Simulation summary

## T-phase (P42/nmc) HfO2 (110) film with 6 layers of metal ions and vacuum on both sides, indexed with a = 3.6 Å, b = 3.6 Å, c = 5.2 Å, 2 × (O → 2 F) per 26 Å² surface cell on each side
r2SCAN+rVV10 results
remark: not checked against measurements; it may have no barrier to the lower form; only metastable
mean surface M–(μ_2-F) bond distance: 2.10 Å
average Bader charge of 2-fold coordinated surface F: -0.73 e
mean surface M–(μ_3-O) bond distance: 2.09 Å
average Bader charge of 3-fold coordinated surface O: -1.32 e

## an N dangling bond (backed by two Si) near the interface of nitrided SiO2 on Si(001), 1.9 Å into the amorphous SiO2 from interface 2, total charge -1, reaction: N-H → bare N + H in a nearby bond
r2SCAN results
remark: one path at one site in one model; the products have a lower arrangement; only H's modes are counted; not checked against measurements
zero-point energy correction to the forward activation energy, with hydrogen: -0.176 eV
ZPE correction to the forward barrier (D): -0.125 eV
zero-point vibrational energy correction to the reverse activation barrier, ordinary hydrogen (¹H): -0.040 eV
ZPE correction to the reverse activation energy (D): -0.028 eV
ZPE correction to ΔE_rxn with ordinary hydrogen (protium): -0.136 eV
ZPE correction to the reaction energy (D): -0.096 eV

## the reaction MoCl4* + H* → MoCl3* + HCl* on Mo/N-terminated β-Mo2N(001)
r2SCAN+rVV10//rev-vdW-DF2 results
remark: this method puts whole depositions too far uphill; may include the slab's own magnetism
energy of reaction with all species adsorbed separately: 2.61 eV

## second intermediate (IM2) in Si-N bond cleavage by HF(aq) in silicon nitride modeled as the cluster Si(NH2)3-NHSi(NH2)3, 3 further explicit waters, etchant at 1 mol/L, associative path; at this point: adduct
B3LYP-D4/C-PCM results
Si-N bond distance (bond to the leaving group): 1.868 Å
Si–F distance to the incoming group: 1.716 Å
angle between the newly bound group and the leaving group at the reaction center: 89 °

## Al7BN8 (Cm), interstitial As, an ordered alloy
HSE06 results
remark: a lower state may be missing; a further charge may be stable; this method missed its lab check
most positive stable charge state: 3 e

## surface reaction SiF2I2_ads → SiF2I_ads + I_ads on NiSi(111), Ni/Si termination
harmonic transition-state theory on optB88-vdW//rev-vdW-DF2 results
remark: the same calculation in rev-vdW-DF2 missed its lab check on barriers
log10 of the forward rate coefficient in s⁻¹ at 200 °C: 10.9
log10 of the forward rate coefficient in s⁻¹ at 300 °C: 11.3
log10 of the forward rate coefficient in s⁻¹ at 400 °C: 11.6
log10(k_rev/s⁻¹) at 300 °C, per site at unit coverages: -3.0
reactive sticking coefficient at 300 °C (log10): -0.5

## low-density amorphous InGaZnO4 (4.75 g/cm³), O atom (bonded to 2 In and 2 Zn; 3.27 Å from the defect) at interstitial H (charge -1; as H on metal; nearest metals In at 1.9 Å, In at 1.9 Å, Ga at 3.2 Å, Ga at 3.2 Å and Zn at 3.3 Å)
r2SCAN results
remark: not checked against measurements; a learned potential made the glass; usually not the lowest form at this charge; includes a lasting rearrangement of the glass; without the cell's charged background, about 0.2 eV higher per unit of positive charge; with the core hole its sign may differ
O 1s binding energy shift without final-state effects, relative to the O average in the defect-free film: -0.61 eV
initial-state ΔBE(O 1s) vs. the same atom without the defect: -0.35 eV

## α-cristobalite SiO2(101) with a single-silanol density of 4.9 nm⁻², band of the antisymmetric Si-O stretch of O bonded to C and Si (mixed with the skeletal bend at Si bonded to C and three O; one mode per cell) at the reacting site after the step O-H* + Si(nPr)(OMe)3 → O-Si(nPr)(OMe)2* + MeOH, cell area 1.6 nm²
PBEsol results
remark: not checked against measurements; the product may have lower forms
infrared band strength per cell for out-of-plane polarisation: 7.1 km/mol

## SiH3F surface species on a TaSi2(10-12) slab with silicon termination
rev-vdW-DF2 results
remark: some starts fell apart, so it may be short-lived
shortest Si(adsorbate)–Si(surface) bond length: 2.63 Å
minimum adsorbate–surface Si–Ta distance: 2.70 Å
minimum adsorbate–surface H–Ta distance: 1.89 Å
intra-adsorbate F–Si bond length: 1.63 Å
largest Si-H bond length inside the adsorbate: 1.70 Å

## Be-doped rocksalt Al0.75Sc0.25N with 12.5% cation substitution and charge-compensating vacancies on 4.17% of the nitrogen sites, zero stress, one Al30Sc12Be6N46 special quasirandom structure (SQS)
LDA results
remark: the same calculation in r2SCAN+rVV10 missed its lab check
E − Ewz: 35.8 meV per formula unit

## IrSi (#62), free-standing 0.95 nm diameter [100] nanowire, Ir14Si14 per period, 28 atoms in total
r2SCAN results
remark: not checked against measurements
excess energy with respect to bulk at 0 K: 0.790 eV/atom
excess energy per unit nominal surface area at 0 K: 2.13 J/m^2

## the gas-phase reaction NbCl4(OEt) → NbCl4 + OEt
a collision-limit estimate on PBE0-D3(BJ) results
remark: not checked against measurements
log10 of the upper limit to the high-pressure-limit rate constant (s⁻¹) at 200 °C: -14.0
log10 of the upper limit to the high-pressure-limit rate constant (s⁻¹) at 300 °C: -8.1
log10 of the upper limit to the high-pressure-limit rate constant (s⁻¹) at 400 °C: -4.0

## two-atom system of uncharged N and P in free space, lowest-energy electronic solution found, head-on encounter, energy as ECM
scalar-relativistic MP2 results
remark: not checked against measurements
classical turning point at 1000 eV: 0.3117 Å
classical turning point at 3000 eV: 0.1813 Å

## 4H-SiC, substitutional W on the Si site, 4H polytype, charge -1, spin 3/2, on the hexagonal site of Si, about C3v symmetry, nucleus: Si with 4 C at 1.85 to 1.90 Å, 3.13 Å from the atom with the most spin, mean of 3 alike
HSE06 results
remark: the isotropic part lacks core polarization
isotropic hyperfine constant a(²⁹Si): -7.75 MHz
anisotropic part b of the silicon-29 hyperfine interaction (where A∥ = a + 2b): -0.66 MHz

## rock salt ZnO with Ca on 33.3% of the cation sites, stress-free, one quasi-random Zn32Ca16O48 cell
r2SCAN+rVV10 results
average Bader charge of Zn: 1.29 e
average Bader charge of Ca: 1.52 e
average Bader charge of O: -1.37 e

## Al7GaN8 (#8), substitutional Cr on the Ga site, ordered phase of the alloy
HSE06 results
remark: this method missed its lab check on levels
no-phonon line energy for electron trapping by the defect in charge state +1: 2.78 eV
relaxation energy for electron capture in charge state +1: 0.89 eV
mean phonon energy of the q → q − 1 electron-capture transition with q = +1: 93 meV
lower-bound Huang-Rhys factor for capture of an electron by the defect with charge +1: 9.6
classical activation energy for non-radiative electron capture by a centre of charge +1: 1.01 eV
peak emission energy Eem for electron capture at charge +1 (if radiative): 1.90 eV

## cleavage of the GaCl–NH2 bond in gas-phase GaCl(NH2)
ωB97M-V//ωB97X-D3(BJ) results
remark: not checked against measurements
D_0: 1.29 eV

## elementary step SiCl3CH3* → CH3* + SiCl3* on Ni-terminated δ-phase Ni2Si(100) (b < a < c setting)
harmonic transition-state theory on optB88-vdW//rev-vdW-DF2 results
remark: the same calculation in rev-vdW-DF2 missed its lab check on barriers
log10 of the forward rate coefficient in s⁻¹ at 200 °C: 3.3
log10 of the forward rate coefficient in s⁻¹ at 300 °C: 4.8
log10 of the forward rate coefficient in s⁻¹ at 400 °C: 5.9
log10(k_rev/s⁻¹) at 300 °C, per site at unit coverages: 3.3
reactive sticking coefficient at 300 °C (log10): -2.7

## TiO2 in the rutile structure with Ga on 2 of the Ti sites and 1 O site left vacant in 24 formula units, lowest arrangement found, stress-free, space group Amm2
r2SCAN+rVV10 results
remark: not checked against measurements
average Ti bond length: 1.949 Å
min. Ti bond length: 1.752 Å
effective number of nearest neighbors around Ti: 5.9
largest deviation of Ti from its ideal lattice site: 0.32 Å
average Ga bond length: 1.916 Å
min. Ga bond length: 1.858 Å

## Si2N2O (#36), substitutional B on the Si site, charge 0, spin 1/2, about C1 symmetry, nucleus: N with 1 B at 1.70 Å and 2 Si at 1.79 to 1.81 Å, with the most spin
HSE06 results
p-projected spin magnetization within the atom's PAW sphere: 0.516 electrons

## fluorinated (010)-oriented beta-phase Ga2O3, fluorine areal density 11.6×10¹⁴ cm⁻², ligand transfer F* + HCl → Cl* + HF, which hands Cl to a top Ga atom (originally bonded to 3 F and 2 O), 1.37 nm² surface cell
r2SCAN+rVV10 results
remark: the saddle covers only a later part of the step; the saddle may be that of another motion; the surface is metastable, as it has a lower form
Cl-Ga separation at the saddle point (bond formed in the reaction): 2.21 Å
H-F separation at the saddle point (bond formed in the reaction): 0.94 Å
interatomic H-Cl distance in the activated complex (bond cleaved by the reaction): 2.18 Å
r‡(F-Ga), shorter of two cleaved bonds: 2.07 Å
F-Ga interatomic distance at the saddle point, longer of two bonds the reaction breaks: 4.59 Å
minimum possible magnitude of the TS imaginary frequency: 49 cm⁻¹

## Si, complex formed by As on a lattice site and a C interstitial, net spin moment: 0 μB for charge +1, 1 μB for charge 0, metastable defect configuration for charge 0
DD-r2SCAN results
remark: such values missed their lab check
vertical transition energy for radiative electron capture, initial charge state +1: 0.41 eV
vertical photoionization energy for electron emission from charge state 0: 0.62 eV
vertical transition energy for radiative hole capture, initial charge state 0: 0.53 eV
vertical optical ionization energy, hole to the valence band, initial charge state +1: 0.74 eV

## B-Ta2O5 (#15), substitutional Cl on the O site, 4e position, CN = 2 (Ta), average neighbour distance 1.91 Å
DD-RSH-CAM results
remark: a further charge may be stable; this method missed its lab check
most positive stable charge state: 1 e
q_min (lowest stable charge state): 0.00 e

## the reaction Ti(CH3)2* → Ti(CH2)(CH3)* + H* on Si-terminated C49-TiSi2(021) (axes a < c < b)
RPBE//rev-vdW-DF2 results
remark: this method puts whole depositions too far uphill; a bond is so stretched that an adsorbate may be little more than its pieces
energy of reaction with all species adsorbed separately: -0.11 eV